Computed values

compound	system	functional	remark	result
amorphous InGaZnO_x (In/Ga/Zn molar ratio 3/1/1)	O atom (bonded to 3 In at 2.09 to 2.21 Å), defect-free, quenched sample 4	r2SCAN with semicore states	such values missed their lab check; a learned potential made the glass; the sign means little, as η is near 1	¹⁷O quadrupolar coupling constant C_Q 1.63 MHz
the gas-phase dissociation AlMe3(thf) → AlMe2(thf) + CH3	thf: tetrahydrofuran	ωB97M-V//ωB97X-D3(BJ)	not checked against measurements	bond dissociation energy (BDE) at 0 K 3.83 eV
a 4-atom Cu cluster on Mo(110), with half a layer of O in threefold hollows (2×1)	lowest form found, unreacted with the surface	DFT-PBEsol	the same calculation in r2SCAN+rVV10 missed its lab check; a larger cell may hold a lower, longer shape; rests on an intact structure that is metastable against reacting with the surface	ΔE of fission into supported clusters of size 2 and 2 0.22 eV
gallium zinc oxide (amorphous, 1 Ga per 5 Zn)	O atom (bonded to 1 Ga and 2 Zn; 3.16 Å from the defect) at an O vacancy holding one H (charge -1; as H on metal; the missing O was bonded to 4 Zn; nearest metals Zn at 1.8 Å, Zn at 1.8 Å, Zn at 2.2 Å, Zn at 2.7 Å and Zn at 3.3 Å)	HSE06 on r2SCAN geometries	such values missed their lab check; a learned potential made the glass; metals trap two of the electrons, and in HSE06 such forms are almost never as stable as charge +1	¹⁷O quadrupolar coupling constant C_Q 5.20 MHz
CH3C(C)N adsorbed on Al/Ni-terminated NiAl(110)	-	rev-vdW-DF2	-	nearest surface Ni distance from adsorbate C 1.91 Å; nearest surface Al distance from adsorbate C 1.97 Å; nearest surface Al distance from adsorbate N 1.93 Å; nearest surface Ni distance from adsorbate N 2.03 Å; longest C-C bond length in the adsorbate 1.50 Å; d_C–H of the adsorbed species 1.10 Å
amorphous InGaZnO_x (In/Ga/Zn molar ratio 2/1/2)	O atom (bonded to 3 In and 1 Ga; 3.07 Å from the defect) at interstitial H (charge -1; as a hydroxyl; nearest metals Zn at 2.5 Å, In at 2.6 Å, Ga at 2.6 Å, Zn at 2.6 Å and Zn at 2.7 Å)	DFT-r2SCAN	such values missed their lab check; a learned potential made the glass; it may ionize in a larger cell; metals trap two of the electrons, and in HSE06 such forms are almost never as stable as charge +1	¹⁷O quadrupolar coupling constant C_Q -4.65 MHz; EFG asymmetry parameter η 0.14
CH3C(C)C(CH2)CH2 on Ru(10-15)	-	rev-vdW-DF2	-	nearest surface Ru distance from adsorbate C 2.00 Å; longest C-C bond length in the adsorbate 1.51 Å
diamond cubic Si	Mo interstitial, charge +1, spin 1/2, about C3v symmetry, nucleus: Si with 4 Si at 2.34 to 2.46 Å and 1 Mo at 2.44 Å, 2.44 Å from the atom with the most spin, mean of 3 alike	r2SCAN on HSE06 geometries	sensitive to the k-mesh	Voronoi spin population of the atom 0.022 electrons